* boron substituting for silicon with added hydrogen close to the interface between Si3N4 and Si(001), located in Si, interface 1 at a distance of 0.7 Å: HISS (remark: one site in one model; a metastable level in HSE06; includes a wider rearrangement of the stack; the same calculation in HSE06 missed its lab check) transition level above valence band of Si (+2/+1) 0.04 eV
* second transition state in the aqueous cleavage of the Si-O bond of Si(OH)3-OB(OH)3⁻ (a cluster model of borosilicate glass) by H2F3⁻, 3 further explicit waters, etchant at 1 mol/L, associative path; at this point: H transfer: B3LYP-D4/C-PCM (remark: continuum solvation is poor at so high a charge) Si-O distance (bond to the leaving group) 1.781 Å, magnitude of the imaginary frequency 441 cm-1
* alpha-Al2O3 (space group R-3c), Hf on Al's site next to a vacancy of Al, charge -3, spin 1/2, about C1 symmetry, nucleus: O with 3 Al at 1.81 to 1.93 Å and 1 Hf at 2.15 Å, 2.15 Å from the atom with the most spin: r²SCAN on HSE06 geometries quadrupole coupling eQVzz/h of ¹⁷O 1.92 MHz, net spin on the atom (in its Voronoi cell) 0.056 electrons
* TaN (space group P-6m2, no. 187), (10-10) cleavage through a layer of substitutional Re on Ta sites, WC-type, Re at 2.95 atoms/nm² (1 per 4 primitive cells of the plane), neutral cell, cleavage between planes 1.70 Å apart, N outermost on one fracture face and Ta on the other: r²SCAN (remark: r2SCAN probably overstates the clean faces' magnetism) traction (at a rigid opening of 0.25 Å) 44.0 GPa, traction (at a rigid opening of 0.45 Å) 51.1 GPa, traction (at a rigid opening of 0.56 Å) 52.4 GPa, traction (at a rigid opening of 0.65 Å) 51.2 GPa, traction (at a rigid opening of 0.9 Å) 39.8 GPa, traction (at a rigid opening of 1.4 Å) 12.1 GPa
* N_O near the Al2O3/Al0.25Ga0.75N(0001) interface, 4.7 Å into the amorphous Al2O3 from interface 1, the Ga face, (0001), of Al0.25Ga0.75N against Al2O3, at a site bonded to 3 Al, Fermi level at the VBM of Al0.25Ga0.75N, against N2 molecules and O2 molecules: HSE06 (remark: one site in one model; includes a wider rearrangement of the stack; not checked against measurements) formation energy (charge +3) 3.58 eV, formation energy (charge +2) 3.06 eV, formation energy (charge +1) 4.50 eV
* Al vacancy near the interface of SiO2 on the polar faces of Al0.25Ga0.75N, 0.6 Å into the Al0.25Ga0.75N from interface 1, the metal face, (0001), of Al0.25Ga0.75N against SiO2, at a site bonded to 3 N + 1 O: HSE06 (remark: one site in one model; a metastable level; includes a wider rearrangement of the stack; this method missed its lab check) transition level above valence band of Al0.25Ga0.75N (+2/+1) 1.68 eV, transition level below conduction band of Al0.25Ga0.75N (+2/+1) 2.04 eV, transition level above valence band of amorphous SiO2 (+2/+1) 2.66 eV, transition level below conduction band of amorphous SiO2 (+2/+1) 4.81 eV
* β-SiC, substitutional B on the C site paired with substitutional B on the C site, 3C polytype, charge +1, spin 1/2, about Cs symmetry, nucleus: B with 4 Si at 1.94 to 2.14 Å, part of the defect and with the most spin, mean of 2 alike: r²SCAN on HSE06 geometries (remark: probably depends on the cell's size; in a test radical the isotropic part was over 25% off the all-electron value) isotropic ¹¹B hyperfine coupling a 16.9 MHz, axial ¹¹B hyperfine coupling b (A∥ = a + 2b) 8.08 MHz
* cleavage of CHC* into C2* and H* on CsCl-structured RuSi(110) with Ru/Si termination and 14.4 preadsorbed Si per nm², in-plane cell area 0.97 nm²: RPBE//rev-vdW-DF2 (remark: the surface itself rearranges; the barrier may be too high, as the path starts above the reactants' lowest state) reverse activation barrier from the separately adsorbed products 1.28 eV